DFT results

Na2Ca2Br3Cl3 (space group R3)
functional: derived from a switching path (energies and Berry phases in r2SCAN)
ideal switching-to-depolarizing field ratio E<sub>sw</sub>/E<sub>dep</sub> (E<sub>dep</sub> = P/ε_0): 8.58 %
ferroelectric well depth as a proportion of the switching energy barrier: 100 %